First-principles data

When β-sodium titanium pyrophosphate is calculated with r2SCAN+U shifted to the HSE06 gap, the refractive index along the c axis at 589 nm is 1.64, the refractive index n along [010] at λ = 589 nm is 1.65 and the index of refraction for 589 nm light polarized perpendicular to the bc-plane is 1.69. When trigonal Fe5Co in P-3m1 is calculated with r2SCAN, the λ at the reflectance dip is 430 nm and the R_min at the reflectivity dip is 49 %. When HfTi2Ru in P4/mmm is calculated with r2SCAN, the average interband contribution to Im(ε) in the 800–2500 nm range is 34. We ran HSE06 on alpha-MnC2O4·2H2O and found that its calculated minimum direct band gap is 3.82 eV. When tetragonal Pt2AlSi in P4mm is calculated with r2SCAN, the ratio of absorption cross-section to particle volume for a small sphere suspended in water at wavelengths of 400 to 700 nm is 11 μm²/μm³ and the ratio of absorption cross-section to particle volume for a small sphere suspended in water at wavelengths of 700 to 1350 nm is 6.8 μm²/μm³. When PbCrO4 in Pnma is calculated with r2SCAN, the me* along b is 0.69 m₀, the electron m* (∥ c) is 1.9 m₀ and the a-axis electron effective mass is 2.0 m₀. We ran r2SCAN+rVV10 on trigonal NaTlNpBr6 in P-31c and found that its electron effective mass in the ab plane is 15 m₀ and its electron m* (∥ c) is 24 m₀. When orthorhombic LiMnUSe4 in Imma is calculated with r2SCAN+rVV10, the Mn NQCC (absolute value) is 9.04 MHz and the highest Mn NQR frequency is 2.49 MHz.